Simulation summary

formula & space group & functional & V/N [Å³/atom] \\
\hline
RuHfIBr$_5$ & Cm & rVV10 & 30.1 \\
AgBSe$_2$ & I$\bar{4}$2d & MS-PBEl & 19.2 \\
CaO$_2$ & Cmcm & HISS & 14.1 \\
InYNa$_2$O$_4$ & P2/m & HSE06 & 13.1 \\
Hg4BeSe2Te3 & Imm2 & PET-OMat-S (machine-learned potential) & 31.2 \\
Cs4TlBr5 & I4 & PBEsol & 44.3 \\
Pb$_5$SiC$_2$ & R3m & r²SCAN & 25.7 \\
Cd2Mg2SSe3 & P3m1 & PET-OMAD-S (machine-learned potential) & 26.2 \\